Simulation summary

Sn2SiGe3 (space group P3m1), Al atom occupying a Sn lattice site (Al_Sn) (next to 3 Ge and 1 Sn), 1-in-12 replacement
functional: GGA-PBE
unit-cell parameter a: 4.187 angstrom
lattice constant c: 21.15 angstrom
average nearest-neighbor distance at the 4-coordinate dopant site: 2.524 angstrom
lattice volume change on a per-atom basis: -1.575 %

TaWS4 (space group P-3m1)
functional: PBE+D3(BJ)
unit-cell parameter a: 3.227 angstrom
lattice constant c: 24.08 angstrom

InAlAs2 (space group R3m), Zn atom occupying an Al lattice site (Zn_Al) (site 2 of 2), 1-in-8 replacement
functional: GGA-PBEsol
unit-cell parameter a: 4.144 angstrom
lattice constant c: 40.94 angstrom
average nearest-neighbor distance at the 4-coordinate dopant site: 2.472 angstrom
lattice volume change on a per-atom basis: -0.461 %

BaSrCd4P4 (space group P-1), Ge substituting for P (site 1 of 2), 1 in 12
functional: r²SCAN
unit-cell parameter a: 4.407 angstrom
b-axis length: 7.604 angstrom
lattice constant c: 8.682 angstrom
average nearest-neighbor distance at the 4-coordinate dopant site: 2.704 angstrom
lattice volume change on a per-atom basis: 0.726 %

GaAlPAs (space group Pmm2)
functional: r²SCAN
unit-cell parameter a: 3.939 angstrom
b-axis length: 3.939 angstrom
lattice constant c: 16.67 angstrom

SnGe2SeTe2 (space group P3m1), Sb substituting for Te (3-fold site), 1 in 8
functional: GGA-PBE
unit-cell parameter a: 4.196 angstrom
lattice constant c: 11.07 angstrom
average nearest-neighbor distance at the 3-coordinate dopant site: 2.790 angstrom
lattice volume change on a per-atom basis: -1.079 %

Pt6TiSi2 (space group P3)
functional: GGA-PBEsol
unit-cell parameter a: 6.691 angstrom
lattice constant c: 3.418 angstrom

CaSc2CO2 (space group I4/mmm)
functional: GGA-PBE
unit-cell parameter a: 3.910 angstrom
lattice constant c: 11.92 angstrom
crystallographic density D_x: 3.172 g/cm³
average nearest-neighbour interatomic distance: 2.236 angstrom
minimum interatomic distance: 2.126 angstrom

fcc Sr
functional: GGA-PBE
unit-cell parameter a: 6.015 angstrom
experiment: a = 6.08 Å (fcc, 298 K)

Bi2Sb2S3Te3, Ti atom occupying a Sb lattice site (Ti_Sb) (6-fold site) in a sheet, 1-in-4 replacement
functional: GGA-PBE
unit-cell parameter a: 4.151 angstrom
b-axis length: 7.246 angstrom
z_max − z_min of the atomic positions: 7.467 angstrom
average nearest-neighbor distance at the 6-coordinate dopant site: 2.774 angstrom
ΔA_atom/A_atom: -0.448 %

Be4TiV (space group F-43m), Zr substituting for Ti, 12.5% Zr
functional: GGA-PBEsol
unit-cell parameter a: 6.284 angstrom
average nearest-neighbor distance at the 16-coordinate dopant site: 2.680 angstrom
lattice volume change on a per-atom basis: 1.333 %

Ge4SSe3, P atom occupying a S lattice site (P_S) in a sheet, 1-in-4 replacement
functional: GGA-PBEsol
unit-cell parameter a: 3.873 angstrom
b-axis length: 8.008 angstrom
z_max − z_min of the atomic positions: 2.737 angstrom
average nearest-neighbor distance at the 3-coordinate dopant site: 2.527 angstrom
ΔA_atom/A_atom: -1.483 %

LaYAl2O6 (space group Imm2), Sc atom occupying a La lattice site (Sc_La), 1-in-4 replacement
functional: GGA-PBEsol
unit-cell parameter a: 5.256 angstrom
b-axis length: 7.461 angstrom
lattice constant c: 5.280 angstrom
average nearest-neighbor distance at the 12-coordinate dopant site: 2.593 angstrom
lattice volume change on a per-atom basis: -1.441 %

NbW3B4 (space group Amm2), C atom occupying a B lattice site (C_B) (site 3 of 3), 1-in-12 replacement
functional: GGA-PBE
unit-cell parameter a: 6.184 angstrom
b-axis length: 3.209 angstrom
lattice constant c: 8.578 angstrom
average nearest-neighbor distance at the 2-coordinate dopant site: 1.821 angstrom
lattice volume change on a per-atom basis: -0.433 %

monoclinic BaBiO3 (space group C2/m)
functional: r²SCAN
unit-cell parameter a: 10.64 angstrom
b-axis length: 6.150 angstrom
lattice constant c: 6.207 angstrom
lattice angle β of the conventional cell: 125.3 degrees
experiment: a = 4.354 Å (perovskite, pseudo-cubic cell parameter of monoclinic crystal, powder x-ray diffraction, on the paper's own axes)

InGaPAs (space group Cm), Se substituting for As (site 3 of 3), 16.7% Se
functional: GGA-PBEsol
unit-cell parameter a: 13.52 angstrom
b-axis length: 4.087 angstrom
lattice constant c: 11.62 angstrom
average nearest-neighbor distance at the 4-coordinate dopant site: 2.670 angstrom
lattice volume change on a per-atom basis: 1.444 %

Sn3S2Se4 (space group P3m1)
functional: PBE+D3(BJ)
unit-cell parameter a: 3.778 angstrom
lattice constant c: 17.79 angstrom

Mg3CdO4 (space group Pm)
functional: GGA-PBEsol
unit-cell parameter a: 5.293 angstrom
b-axis length: 3.333 angstrom
lattice constant c: 5.852 angstrom
crystallographic density D_x: 4.011 g/cm³
average nearest-neighbour interatomic distance: 1.993 angstrom
mean separation ⟨d⟩ between cadmium and its 4 closest neighbors: 2.175 angstrom

SnGeS2 (space group Pmn2_1), Se atom occupying a S lattice site (Se_S) (next to 3 Sn), 1-in-16 replacement
functional: rev-vdW-DF2
unit-cell parameter a: 3.860 angstrom
b-axis length: 10.93 angstrom
lattice constant c: 4.348 angstrom
average nearest-neighbor distance at the 3-coordinate dopant site: 2.773 angstrom
lattice volume change on a per-atom basis: 0.745 %

CuCr2Se4 (space group I4_1/amd), Al atom occupying a Cu lattice site (Al_Cu), 1-in-4 replacement
functional: GGA-PBEsol
unit-cell parameter a: 7.282 angstrom
lattice constant c: 10.29 angstrom
average nearest-neighbor distance at the 4-coordinate dopant site: 2.399 angstrom
lattice volume change on a per-atom basis: 2.168 %

Al3GaO6 (space group Cm), Pb atom occupying an Al lattice site (Pb_Al) (site 1 of 3), 1-in-9 replacement
functional: GGA-PBEsol
unit-cell parameter a: 12.21 angstrom
b-axis length: 3.036 angstrom
lattice constant c: 5.744 angstrom
average nearest-neighbor distance at the 6-coordinate dopant site: 2.293 angstrom
lattice volume change on a per-atom basis: 6.138 %

Cs2TiPS (space group P2/m), Se atom occupying a P lattice site (Se_P), 1-in-5 replacement
functional: GGA-PBE
remark: doubtful
unit-cell parameter a: 3.644 angstrom
lattice constant c: 3.743 angstrom

PbSnSeTe (space group R3m), Sb atom occupying a Te lattice site (Sb_Te), 1-in-7 replacement
functional: GGA-PBEsol
unit-cell parameter a: 4.370 angstrom
average nearest-neighbor distance at the 6-coordinate dopant site: 3.070 angstrom

In, (110) slab, film thickness ~10 Å
functional: GGA-PBEsol
unit-cell parameter a: 3.705 angstrom
b-axis length: 5.240 angstrom
average nearest-neighbour interatomic distance: 3.186 angstrom
z_max − z_min of the atomic positions: 7.805 angstrom